With MACE-MPA-0 (machine-learned potential), we obtain for orthorhombic Na2CuSbS4 (Amm2) (under biaxial strain of +3% in the (001) plane, other dimensions fixed) (remark: doubtful: it relaxed to a cell whose proportions differ from the given one's by over 8%) an energy relative to the unstrained cell of 11.53 meV/atom and a mean in-plane stress, positive in tension of 2.269 GPa. Calculations on trigonal Ni2AuIn2 (P3m1) (at 4 GPa) with HSE06 yield a calculated band gap of 0.00 eV. With rVV10, we obtain for InSc3STe5 (Cm) a volume of 30.7 Å³ per atom. Calculations on TaRuFe2 (P4/mmm) with PBEsol yield a net magnetic moment of 0.62 μB per atom.